First-principles data

With DFT-r2SCAN, we obtain for RuSb2Sc6 (P-62m) an elastic shear modulus of 42 GPa and a Young's modulus E of 108 GPa.
Calculations on CsRbGa2O(BO3)2 (C2221) with DFT-r2SCAN yield an elastic shear modulus of 10 GPa and a Young's modulus E of 27 GPa.
With DFT-r2SCAN, we obtain for AgOsPt (R-3m) an elastic shear modulus of 72 GPa and a Young's modulus E of 194 GPa.
With r2SCAN+U, we obtain for AlCrFeO4 (P4122) an elastic shear modulus of 80 GPa and a Young's modulus E of 211 GPa.
With DFT-r2SCAN, we obtain for Bi2Ca2O7 (C2/c) an elastic shear modulus of 66 GPa and a Young's modulus E of 167 GPa.
Calculations on Mg2O3Zn (C2/c) with r2SCAN+rVV10 yield an elastic shear modulus of 113 GPa and a Young's modulus E of 281 GPa.
With DFT-r2SCAN, we obtain for Mn2CoAs3 (P-3m1) an elastic shear modulus of 53 GPa and a Young's modulus E of 134 GPa.
Calculations on LaO11Sb3Sr2 (Pn-3) with DFT-r2SCAN yield an elastic shear modulus of 65 GPa and a Young's modulus E of 165 GPa.
Calculations on B2CsInN2 (P-6m2) with r2SCAN+rVV10 yield an elastic shear modulus of 27 GPa and a Young's modulus E of 66 GPa.
With DFT-r2SCAN, we obtain for LuCuO2 (R-3m) an elastic shear modulus of 40 GPa and a Young's modulus E of 110 GPa.
Calculations on Hf5N10Y4 (C2/m) with DFT-r2SCAN yield an elastic shear modulus of 126 GPa and a Young's modulus E of 311 GPa.
With DFT-r2SCAN, we obtain for AlB5Mn4 (Pmmm) an elastic shear modulus of 129 GPa and a Young's modulus E of 305 GPa.
Calculations on Te5TlZr4 (P-6m2) with r2SCAN+rVV10 yield an elastic shear modulus of 41 GPa and a Young's modulus E of 102 GPa.
Calculations on BeAl2O4 (Imma) with DFT-r2SCAN yield an elastic shear modulus of 154 GPa and a Young's modulus E of 375 GPa. In the lab, BeAl2O4 (Pnma) shows a Young's modulus of 446 GPa. In the lab, BeAl2O4 (olivine, Pnma) shows a shear modulus of 158.58 GPa (298 K, Hill average from single-crystal constants, ultrasonic pulse).
With r2SCAN+rVV10, we obtain for BiInLa (P4/nmm) an elastic shear modulus of 16 GPa and a Young's modulus E of 44 GPa.
Calculations on GaTe2Y3 (C2/m) with DFT-PBEsol yield an elastic shear modulus of 32 GPa and a Young's modulus E of 83 GPa.
Calculations on half-Heusler AuMgSn with DFT-r2SCAN yield an elastic shear modulus of 30 GPa and a Young's modulus E of 80 GPa.
With DFT-r2SCAN, we obtain for B4W3 (P-4m2) an elastic shear modulus of 181 GPa and a Young's modulus E of 462 GPa.
With DFT-r2SCAN, we obtain for CsPt5Ga8 (P4/mmm) an elastic shear modulus of 14 GPa and a Young's modulus E of 39 GPa.
Calculations on AlTaO4 (aluminum orthotantalate) (P-421m) with DFT-r2SCAN yield an elastic shear modulus of 131 GPa and a Young's modulus E of 333 GPa.
Calculations on ordered Li3Ba0.5Ca1.5PN4 (P-3m1) with DFT-r2SCAN yield an elastic shear modulus of 63 GPa and a Young's modulus E of 148 GPa.
Calculations on K2O4Ti (C2/c) with DFT-r2SCAN yield an elastic shear modulus of 26 GPa and a Young's modulus E of 68 GPa.
Calculations on Ca2NaO4Y (I-42m) with DFT-r2SCAN yield an elastic shear modulus of 71 GPa and a Young's modulus E of 174 GPa.
With r2SCAN+rVV10, we obtain for BaBe4SnO7 (P63mc) an elastic shear modulus of 129 GPa and a Young's modulus E of 317 GPa.